Calculated properties

Crystal  Symmetry  Case  Functional  Remark  Result
amorphous-phase Ta72Ti18N10  -  melt-and-quench method  PBEsol  a learned potential made the glass  density of states at the Fermi level 0.85 states/(eV atom)
oxidation of the Al–P bond in the AlP cluster model AlCl2(H2O)-PH2 by H2O2 in aqueous solution  -  1 M etchant, +3 explicit H2O, multi-step oxidation  ωB97M-V/SMD//B3LYP-D4  this method missed its lab check; the change with temperature is unreliable; probably too high, as this functional overestimates saddles with a long O-O bond; the metal has fewer neighbors than in many solids, so may react far more easily than its film; the metal may hold too few waters; ωB97M-V's barriers on metals are below measured ones  Gibbs energy barrier at 80 °C (largest rise from the reactants or any minimum reached first) 84.4 kJ/mol; log10 of the Eyring rate per bond in s⁻¹ (80 °C, 1 mol/L of etchant) 0.4
isolated Mo atom on substrate-free 1H-MoSe2 single layer with two side-by-side through-thickness Se divacancies  -  at the first-order saddle point of the penetration path  r2SCAN+rVV10  -  deformation energy of the sheet 1.33 eV
Zn2SnO4 (P4122) containing 7.7×10²⁰ cm⁻³ substitutional Hf on Sn sites (6.25% site fraction)  -  periodic dopants in charge state q = 0, undoped lattice parameters from r2SCAN, w/o SOC  LAK on r2SCAN geometries  not checked against measurements  shift of the valence band edge on doping (aligned at the host's cores) -0.005 eV; spectral weight kept by the valence band edge 100 %; share of the valence band edge on Hf 0.1 %; shift of the conduction band edge on doping (aligned at the host's cores) 0.072 eV; spectral weight kept by the conduction band edge 98 %; share of the conduction band edge on Hf 0.5 %
chlorine substituting for oxygen in amorphous indium zinc oxide with In:Zn = 1:5  -  at an O site with original Zn–O bonds of 1.98 and 2.01 Å and In–O bonds of 2.16 and 2.23 Å  HSE06  a learned potential made the glass; not checked against measurements; one site in one model; may include the glass's own relaxation  Fermi level, counted upwards from the conduction band minimum, at which the ion takes two electrons and parts into a neutral O vacancy and a distant ion (charge +1) 0.90 eV
aluminum nitride (AlN)  -  Ge_Al–Be_Al, charge +1, spin 1/2, about C1 symmetry, nucleus: N with 4 Al at 1.89 to 1.90 Å, 2.89 Å from the atom with the most spin  DD-PBE0 on HSE06 geometries  -  isotropic ¹⁴N hyperfine coupling a 3.44 MHz; axial ¹⁴N hyperfine coupling b (A∥ = a + 2b) 2.59 MHz; quadrupole coupling eQVzz/h of ¹⁴N 0.22 MHz; net spin on the atom (in its Voronoi cell) 0.045 electrons
gallium zinc oxide (amorphous, 1 Ga per 1 Zn)  -  O atom (neighbours Ga at 1.83 Å (which has 4 O), Ga at 1.87 Å (4 O), Zn at 2.07 Å (4 O)), defect-free quenched configuration #6  LAK ΔSCF on r2SCAN geometries  not checked against measurements; a learned potential made the glass  core-level O 1s binding-energy shift (relative to its element's mean in the defect-free film) 0.32 eV
ordered Sc0.125Al0.875N  #8  Ca_Al, chemically ordered alloy, 2a site, 4 N neighbors, mean bond length 1.91 Å  DD-RSH-CAM  this method missed its lab check on levels  zero phonon line (electron capture at charge 0) 4.36 eV; relaxation energy (electron capture at charge 0) 0.86 eV; mean phonon energy (electron capture at charge 0) 75 meV; lower bound on the Huang Rhys factor (electron capture at charge 0) 11.4; classical barrier to nonradiative capture (electron capture at charge 0) 3.54 eV; emission peak if radiative (electron capture at charge 0) 3.49 eV
single Bi adatom on hydroxylated monoclinic HfO2(-111), with 2.3 terminal OH and 2.3 bridging OH per nm²  -  prior to any reaction with the substrate  rev-vdW-DF2  the same calculation in r2SCAN+rVV10 missed its lab check  binding energy against the free atom (positive if bound) 0.81 eV
4H-silicon carbide  #186  V_Si–Ga_Si, at the h site of Si and the k site of Si, spin moment 3 μB in charge state -2 and 2 μB in charge state -3  r2SCAN  the spin is unsure; the pair isn't bound at some charges; this method missed its lab check  transition level above valence band (-2/-3) 2.28 eV; transition level below conduction band (-2/-3) 0.33 eV
gas-phase addition reaction of VOCl3 with Si2H6 giving V(SiH3O)(SiH3)Cl3  -  -  transition-state theory with Eckart tunneling on CCSD(T)//ωB97X-D3(BJ)  not checked against measurements; may be far slower at low pressure; its basis overbinds saddles with such heavy atoms, so the barrier is probably too low  log10 of the rate constant in cm³ molecule⁻¹ s⁻¹ (100 °C, high-pressure limit) -32.3; log10 of the rate constant in cm³ molecule⁻¹ s⁻¹ (200 °C, high-pressure limit) -28.6; log10 of the rate constant in cm³ molecule⁻¹ s⁻¹ (300 °C, high-pressure limit) -26.2; log10 of the rate constant in cm³ molecule⁻¹ s⁻¹ (400 °C, high-pressure limit) -24.5
indium zinc oxide (amorphous, 2 In per 1 Zn)  -  O atom (of those within 4 Å) whose 1s level changes most at interstitial H (charge -1)  LAK ΔSCF on r2SCAN geometries  not checked against measurements; a learned potential made the glass; without the cell's charged background, about 0.2 eV higher per unit of positive charge; some sites may ionize in a larger cell; some sites aren't minima in HSE06; some sites include a lasting rearrangement of the glass; most sites probably have a lower form  core-level O 1s binding-energy shift (relative to its element's mean in the defect-free film, mean over the 10 sites where it's bonded to 3 In and 1 Zn) -0.26 eV; core-level O 1s binding-energy shift (relative to its element's mean in the defect-free film, mean over the 4 sites where it's bonded to 4 In) -0.11 eV; core-level O 1s binding-energy shift (relative to its element's mean in the defect-free film, mean over the 3 sites where it's bonded to 1 In and 2 Zn) -0.39 eV